Calculations on C13H16Ru in P-1 (at 2 GPa) with r2SCAN+D3(BJ) yield a longest Ru bond length in the first coordination shell of 2.242 Å and a (V − V0)/V0 of -10.08 %.

Calculations on WRu3 in Imm2 (-1.5% uniaxial strain along [001]) with r2SCAN meta-GGA yield a longest Ru bond length in the first coordination shell of 2.761 Å and an average lateral strain of 0.418 %.

With r2SCAN meta-GGA, we obtain for MoRu6Co in Cmm2 a longest Ru bond length in the first coordination shell of 2.777 Å.

Calculations on Eu2Co3RuSi4 in C222 (+3% uniaxial strain along [010]) with DFT (PBEsol) yield a longest Ru bond length in the first coordination shell of 2.322 Å and an average lateral strain of -0.659 %.